## Zr3Zn (space group Pmmn), on the lattice of MgZr3
LDA results
density of states within about 0.2 eV of the Fermi level: 1.059 states/eV per atom

## In2PSb (space group R3m), at 1.5 GPa
LDA results
density of states within about 0.2 eV of the Fermi level: 0.047 states/eV per atom

## Ti3ScN4 (space group Pm-3m)
r²SCAN results
density of states within about 0.2 eV of the Fermi level: 0.401 states/eV per atom

## Ag3Au (space group I4/mmm)
vdW-DF3-opt2 results
density of states within about 0.2 eV of the Fermi level: 0.266 states/eV per atom
mean Fermi velocity: 12.78 10⁵ m/s

## CaRhCu4 (space group F-43m), on the lattice of CaAgCu4
HISS+SOC results
density of states within about 0.2 eV of the Fermi level: 0.289 states/eV per atom

## In4S3SeTe2 (space group R3m)
r2SCAN+rVV10 results
density of states within about 0.2 eV of the Fermi level: 0.136 states/eV per atom

## η-Sn4Au (space group Ccce), -0.8% biaxial strain in the (010) plane
LDA results
density of states within about 0.2 eV of the Fermi level: 0.446 states/eV per atom

## Ca2AgGa (space group Fm-3m)
r²SCAN results
density of states within about 0.2 eV of the Fermi level: 0.610 states/eV per atom
mean Fermi velocity: 6.575 10⁵ m/s
Drude plasma energy (mean over directions): 5.515 eV
resistivity times mean free path, ρλ (mean over directions): 11.65 10⁻¹⁶ Ω m²

## HfAg2 (space group P6/mmm)
HSE06 results
density of states within about 0.2 eV of the Fermi level: 0.501 states/eV per atom
mean Fermi velocity: 6.161 10⁵ m/s

## Hf2Ge (space group I4/mcm), +1.5% shear strain between [001] and [110]
r2SCAN+rVV10 results
density of states within about 0.2 eV of the Fermi level: 0.321 states/eV per atom

## Pd4GeSi (space group P4/mmm)
PBEsol results
density of states within about 0.2 eV of the Fermi level: 0.312 states/eV per atom
shear modulus (Hill average): 47.87 GPa
Young's modulus (Hill average): 131.3 GPa
elastic constant C11: 222.5 GPa
elastic constant C12: 175.4 GPa
elastic constant C13: 130.8 GPa

## SnInAu2Sr (space group Imm2)
HSE03 results
density of states within about 0.2 eV of the Fermi level: 0.424 states/eV per atom

## InNb4C2P (space group P-6m2)
optB88-vdW results
density of states within about 0.2 eV of the Fermi level: 0.449 states/eV per atom

## Sn2In7 (space group P-31m), -0.8% biaxial strain in the (11-20) plane
HSE06 results
remark: doubtful
density of states within about 0.2 eV of the Fermi level: 0.411 states/eV per atom

## Zr5Si (space group R32)
HSE06 results
density of states within about 0.2 eV of the Fermi level: 0.552 states/eV per atom

## Pt8Ta (space group I4/mmm), -0.8% uniaxial strain along [100]
r²SCAN results
density of states within about 0.2 eV of the Fermi level: 0.829 states/eV per atom
energy relative to the unstrained cell: 0.785 meV/atom
uniaxial stress, positive in tension: -1.985 GPa

## ZnRh3 (space group P63/mmc)
HSE06 results
density of states within about 0.2 eV of the Fermi level: 0.561 states/eV per atom

## AuPd2Sn2Sb (space group R-3m)
PBEsol results
remark: doubtful
density of states within about 0.2 eV of the Fermi level: 0.435 states/eV per atom

## Cu6PdRh (space group P4/mmm), on the lattice of RhNiCu6
MS2 results
remark: doubtful
density of states within about 0.2 eV of the Fermi level: 0.665 states/eV per atom

## NbCs2F4 (space group I4/mmm)
LDA results
density of states within about 0.2 eV of the Fermi level: 0.685 states/eV per atom

## As5P3 (space group P3m1), +3% uniaxial strain along [11-20], other dimensions held
r2SCAN+D3(BJ) results
density of states within about 0.2 eV of the Fermi level: 0.120 states/eV per atom
energy relative to the unstrained cell: 8.203 meV/atom
uniaxial stress, positive in tension: 3.616 GPa

## InGeGaTe3 (space group P3m1)
r²SCAN results
density of states within about 0.2 eV of the Fermi level: 0.337 states/eV per atom
Drude plasma energy (mean over directions): 3.476 eV
Drude plasma energy (in the basal plane): 3.375 eV
Drude plasma energy (along c): 3.670 eV
resistivity times mean free path, ρλ (mean over directions): 29.65 10⁻¹⁶ Ω m²
resistivity times mean free path, ρλ (in the basal plane): 30.84 10⁻¹⁶ Ω m²

## FeSr2O3 (space group Immm)
PBEsol results
density of states within about 0.2 eV of the Fermi level: 0.505 states/eV per atom
spin polarisation near the Fermi level: -81.00 %
largest spin moment on one atom: 2.300 μB
observed: FeSr2O3 (phase not stated): ordered moment = 3.1 μB (for Fe)

## InB3P3Sb (space group P3m1)
PBEsol results
density of states within about 0.2 eV of the Fermi level: 0.184 states/eV per atom
shear modulus (Hill average): 61.48 GPa
Young's modulus (Hill average): 155.2 GPa
elastic constant C11: 176.6 GPa
elastic constant C12: 77.91 GPa
elastic constant C13: 50.11 GPa

## BaAgAl3 (space group I4mm)
r²SCAN results
density of states within about 0.2 eV of the Fermi level: 0.424 states/eV per atom
Drude plasma energy (mean over directions): 5.050 eV
Drude plasma energy (in the basal plane): 5.393 eV
resistivity times mean free path, ρλ (mean over directions): 14.39 10⁻¹⁶ Ω m²
resistivity times mean free path, ρλ (in the basal plane): 12.29 10⁻¹⁶ Ω m²
resistivity times mean free path, ρλ (along c): 21.90 10⁻¹⁶ Ω m²

## ZrBaP2 (space group R-3m)
LDA (VWN) results
density of states within about 0.2 eV of the Fermi level: 0.199 states/eV per atom
mean Fermi velocity: 5.425 10⁵ m/s

## PbCu2Se2Te (space group Imm2)
r²SCAN results
density of states within about 0.2 eV of the Fermi level: 0.589 states/eV per atom

## germanium diselenide (space group P42/mnm)
PBEsol results
density of states within about 0.2 eV of the Fermi level: 0.480 states/eV per atom

## ZnCuAg2 (space group C2/m)
AM05 results
density of states within about 0.2 eV of the Fermi level: 0.262 states/eV per atom
mean Fermi velocity: 11.32 10⁵ m/s

## PbSi4C4Sn (space group P3m1), on the lattice of GeSi4C4Sn
r²SCAN results
density of states within about 0.2 eV of the Fermi level: 0.313 states/eV per atom

## Ag2Au3Sr (space group P6/mmm)
PBEsol results
density of states within about 0.2 eV of the Fermi level: 0.373 states/eV per atom
shear modulus (Hill average): 35.91 GPa
Young's modulus (Hill average): 96.27 GPa
elastic constant C11: 146.7 GPa
elastic constant C12: 70.32 GPa
elastic constant C13: 74.74 GPa

## NiFeLaSi2 (space group I-4m2)
TM results
density of states within about 0.2 eV of the Fermi level: 0.672 states/eV per atom